Simulation summary

With DFT-PBE, we obtain for monoclinic mercurous sulphate [P2/c, No. 13] an energy of formation of -0.94 eV/atom. In experiments on it, the formation enthalpy is -743.58 kJ/mol, or -1.101 eV/atom (298 K).
With r2SCAN, corrected for spin-orbit coupling, we obtain for cubic Au1 In2 [Fm-3m, No. 225] an energy of formation of -0.33 eV/atom. When Au1 In2 (Fm-3m) is measured, the formation enthalpy is -18 kcal/mol (298.15 K).